## bixbyite In2O3, Mo_In-O_i pair, most stable geometry for each charge state
r²SCAN results
remark: not checked against measurements
relaxation volume ΔV_rel of the 0 charge state: 1.8 Å3

## amorphous ternary oxide containing indium and gallium in a mole ratio of 3 to 1, O atom (bonded to 3 In and 1 Ga; 3.83 Å from the defect) at interstitial H (charge +1; as a hydroxyl; nearest metals In at 2.4 Å, In at 2.6 Å, Ga at 2.8 Å, In at 2.8 Å and In at 3.0 Å)
HSE06 on r²SCAN geometries results
remark: such values missed their lab check; a learned potential made the glass; includes a lasting rearrangement of the glass
electric quadrupole coupling constant C_Q of the O-17 nucleus: 3.17 MHz

## the reaction AlH3(N(CH3)3)* → AlH3* + N(CH3)3* on Mo(110) precovered with 2.3 (Cp) per nm², 1.75 nm² cell
harmonic transition-state theory on r²SCAN+rVV10//rev-vdW-DF2 results
remark: the same calculation in rev-vdW-DF2 missed its lab check on clean surfaces' barriers; it may split as it lands; may be too fast, as any rise to the separated fragments isn't counted
decadic logarithm of the forward rate coefficient in s⁻¹ at 200 °C: 2.4
decadic logarithm of the forward rate coefficient in s⁻¹ at 300 °C: 4.4
decadic logarithm of the forward rate coefficient in s⁻¹ at 400 °C: 5.8

## h-BN in #194, C_B-V_N pair, defect charge -2, lattice constants taken from experiment
r²SCAN results
Bader charge on a single N atom at 3.3 Å from the defect centre: -2.23 e
Bader charge on a single N atom at 3.4 Å from the defect centre: -2.23 e
Bader charge on a single N atom at 3.5 Å from the defect centre: -2.20 e
Bader charge on a single N atom at 3.6 Å from the defect centre: -2.20 e
Bader charge on a single N atom at 3.7 Å from the defect centre: -2.24 e

## a-In–Ga–Zn–O with cation ratio In:Ga:Zn = 5:1:6, In atom (bonded to 6 O; 2.97 Å from the defect) at interstitial H (charge +1; as a hydroxyl; nearest metals Zn at 2.4 Å, In at 2.5 Å, In at 2.6 Å, In at 2.7 Å and In at 3.0 Å)
HSE06 on r²SCAN geometries results
remark: such values missed their lab check, which had only other elements; a learned potential made the glass; the structure isn't a minimum in HSE06
nuclear quadrupole interaction constant C_Q(¹¹⁵In): 204 MHz

## (101) surface of α-cristobalite SiO2 with 4.9 Q³ silanols per nm², reaction O-BCl2* + H2O2 → O-BCl(OOH)* + HCl (co-reactant's ligand exchange; following O-H* + BCl3 → O-BCl2* + HCl; the grafted B is bonded to one O of the surface), calculated in a cell of 1.63 square nanometers
HSE06-D3(BJ)//r²SCAN+rVV10 results
remark: r2SCAN+rVV10 missed its lab check on barriers
barrier height ΔE‡ referenced to the adsorbed reactant state: 0.38 eV
saddle-point energy relative to the reactant asymptote: -0.41 eV
reverse barrier from the adsorbed products: 0.46 eV
overall barrier height including desorption, max(E_j − E_i) over all states i and later states j: 0.49 eV

## hydroxylated monoclinic ZrO2 (-111) facet with 4.5 μ-OH groups per nm², O atom (bonded to C, and to Zr of the surface) of intact adsorbed dicobalt hexacarbonyl tert-butylacetylene, coverage = 0.75/nm2
r²SCAN ΔSCF on r²SCAN+rVV10 geometries results
remark: not checked against measurements; at best metastable, as a reacted form is lower
initial-state part of the O 1s shift (relative to O bonded to C in gaseous CCTBA): 0.35 eV

## interstitial fluorine just below the rhodium (100) surface, 1.7 F nm⁻², minimum-energy site for 2.15 Å ≤ depth ≤ 4.3 Å
BEEF-vdW on rescaled rev-vdW-DF2 geometries results
remark: the same calculation in rev-vdW-DF2 missed its lab check on pure metals
energy change on inserting one F atom into the solid from gaseous HF with evolution of ½ H2 gas (negative if energy is released): 4.97 eV
relative energy vs. surface F: 5.13 eV

## Nb-for-Te substitution in a freestanding 2H-phase MoTe2 monolayer
HSE results
remark: such values missed their lab check
transition level ε(+/0) measured from the VBM: 0.63 eV
transition level ε(+/0) measured down from the CBM: 0.94 eV
(+1/0) charge transition level relative to the vacuum level: -4.59 eV
transition level ε(0/-) measured from the VBM: 1.13 eV
transition level ε(0/-) measured down from the CBM: 0.44 eV
(0/-1) charge transition level relative to the vacuum level: -4.09 eV

## β-Ga2O3 in #12, V_Ga-H_i pair, 4-fold O-coordinated Ga site, mean distance 1.84 Å, total magnetic moment 1 μB for q = +1 and 2 μB for q = 0, metastable configuration for q = +1
r²SCAN results
remark: may be a broken-symmetry spin state; one charge is never the lowest (negative U); the spin is unsure; such values missed their lab check
accepting-mode phonon energy ħΩ for charge state +1, along the +1/0 configuration coordinate: 33 meV
reorganisation energy λ for q = 0, starting at the q = +1 equilibrium geometry: 0.90 eV
dimensionless Huang–Rhys coupling constant S for the defect relaxing in charge state 0 from its charge +1 geometry: 20
accepting-mode phonon energy ħΩ for charge state 0, along the +1/0 configuration coordinate: 37 meV
PL band width W(0 K) for electron capture by the +1 state: 0.45 eV

## a-In–Ga–Zn–O with cation ratio In:Ga:Zn = 3:2:1, O atom (bonded to 2 In and 1 Ga at 1.80 to 2.16 Å), pristine, quenched model 6
HSE06 on r²SCAN geometries results
remark: such values missed their lab check; a learned potential made the glass
electric quadrupole coupling constant C_Q of the O-17 nucleus: 5.40 MHz

## α-Al2O3 in R-3c, In on Al's site, net spin 1 μB at charge -1 and 0 μB at charge -2
r²SCAN + one-dimensional multiphonon theory with HSE06 coupling results
remark: one charge is never the lowest (negative U); such values missed their lab check badly, and real capture can be far faster
direct multiphonon electron capture cross-section at room temperature, charge state -1: 5.6e-17 cm²